crystal & functional & remark & energy of dissociation at 0 K [eV] \\
\hline
the gas-phase dissociation ZnH(OtBu)⁻ → Zn(OtBu) + H⁻ & ωB97M-V//ωB97X-D3(BJ) & not checked against measurements; the ion is at best metastable & 2.61 \\
gas-phase dissociation Hf(NMe2)2(NEtMe)⁻ → Hf(NMe2)2 + NEtMe⁻ & ωB97M-V//ωB97X-D3(BJ) & not checked against measurements; more diffuse functions might bind the anion more & 3.17 \\
breakup of the free TaCl(NH$_{2}$)⁻ ion into separated TaCl and NH$_{2}$⁻ fragments & ωB97M-V//ωB97X-D3(BJ) & not checked against measurements; a ground state's spin is unsure & 4.79 \\
MoCl$_{2}$Br$_{3}$⁻(g) → MoCl$_{2}$Br$_{2}$(g) + Br⁻(g) & ωB97M-V//ωB97X-D3(BJ) & not checked against measurements & 2.20 \\